We ran HSE06 on a beta-tungsten monoboride(100) slab (6.3-Å-thick slab) and found that its DOS within ~0.2 eV of EF is 0.308 states/eV per atom.
We ran r2SCAN+SOC on a GaPtZr4(100) slab [I422, tetragonal] (13.3-Å-thick slab) and found that its DOS within ~0.2 eV of EF is 1.038 states/eV per atom.
When MgRh2Ta [P4/mmm, tetragonal] is calculated with HSEsol+SOC, the DOS within ~0.2 eV of EF is 0.495 states/eV per atom and the ⟨vF⟩ is 4.738 10⁵ m/s.
We ran r2SCAN+SOC on an AuBiIn2Sn(11-20) slab [P3m1, trigonal] (9.0-Å-thick slab) (remark: doubtful) and found that its DOS within ~0.2 eV of EF is 0.362 states/eV per atom.
When CuPt5 [C2/m, monoclinic] is calculated with PBEsol, the DOS within ~0.2 eV of EF is 1.171 states/eV per atom.
When a NbPd7(100) slab [I4/mmm, tetragonal] (7.8-Å-thick slab) is calculated with PBEsol, the DOS within ~0.2 eV of EF is 0.666 states/eV per atom.
When a thin (110)-oriented layer of Ca5GeZn4 (slab thickness of about 10 Å, surface indexed in the ordered cell) is calculated with HSE06, the DOS within ~0.2 eV of EF is 0.543 states/eV per atom.
We ran HSEsol on an Ir4Zn5(110) slab [I4/mmm, tetragonal] (22.5-Å-thick slab) and found that its DOS within ~0.2 eV of EF is 0.488 states/eV per atom.
We ran PBEsol on an AlFe3Ga(10-11) slab [R-3m, rhombohedral] (4.2-Å-thick slab) and found that its DOS within ~0.2 eV of EF is 0.892 states/eV per atom, its DOS spin polarization near EF is -38.98 % and its largest local magnetic moment (spin contribution) is 2.166 μ_B.
We ran HSE06 on Al2MoTi [Imm2, orthorhombic] (remark: doubtful: the average over energy may be far from the value at the Fermi level itself, and can even change the other way) and found that its DOS within ~0.2 eV of EF is 0.455 states/eV per atom.
We ran AM05 on a thin (101)-oriented layer of Hf3InZn2 (t_film ≈ 12 Å, surface ∥ parent {301}_tet, Cu replacing the outermost Zn) and found that its DOS within ~0.2 eV of EF is 0.975 states/eV per atom.
When a FePd4Pt4(100) slab [I4/mmm, tetragonal] (8.2-Å-thick slab) is calculated with MS1, the DOS within ~0.2 eV of EF is 1.187 states/eV per atom, the DOS spin polarization near EF is -9.84 % and the largest local magnetic moment (spin contribution) is 3.500 μ_B.
We ran rMS-RPBEl on Cu2RhTi [I4/mmm, tetragonal] and found that its DOS within ~0.2 eV of EF is 0.416 states/eV per atom and its ⟨vF⟩ is 3.910 10⁵ m/s.
We ran HSE06 on an atomically thin sheet of CoITe [Pmmn, orthorhombic] (1L) and found that its DOS within ~0.2 eV of EF is 0.232 states/eV per atom.
When PS2Ti2 [R-3m, rhombohedral] is calculated with vdW-DF3-opt2, the DOS within ~0.2 eV of EF is 0.473 states/eV per atom.
When a Mg6Pd2Zn(11-20) slab [P-3m1, trigonal] (4.6-Å-thick slab) is calculated with rev-vdW-DF2 (remark: doubtful), the DOS within ~0.2 eV of EF is 0.493 states/eV per atom.
We ran PBEsol on a C2SbSc4Te(11-20) slab [P-6m2, hexagonal] (8.6-Å-thick slab) (remark: doubtful: this method may have relaxed the cell to another structure than the given one) and found that its DOS within ~0.2 eV of EF is 0.310 states/eV per atom.
When the (010) surface of Au3O4 [P21/c] (13.6 Å film) is calculated with HSEsol, the DOS within ~0.2 eV of EF is 0.457 states/eV per atom.
We ran HSE06 on Ir2Pt [I4/mmm] and found that its DOS within ~0.2 eV of EF is 0.908 states/eV per atom and its ⟨vF⟩ is 5.995 10⁵ m/s.
When a (110) film of ScPt2In (about 9 Å thick) is calculated with LDA, the DOS within ~0.2 eV of EF is 0.414 states/eV per atom.
We ran HSE12s on a thin (10-10)-oriented layer of Ca2InPd4Sn (thickness ≈ 8 Å) and found that its DOS within ~0.2 eV of EF is 0.405 states/eV per atom.
When an AlCu2Ti(10-10) slab [P6_3/mmc, hexagonal] (7.1-Å-thick slab) is calculated with PBEsol, the DOS within ~0.2 eV of EF is 0.834 states/eV per atom.
When a CrTiV2(110) slab [P4/mmm, tetragonal] (4.1-Å-thick slab) is calculated with HSE06, the DOS within ~0.2 eV of EF is 0.773 states/eV per atom.
We ran rev-vdW-DF2 on a sheet of ZrTe2 [P63mc] (3 layers) and found that its DOS within ~0.2 eV of EF is 0.343 states/eV per atom.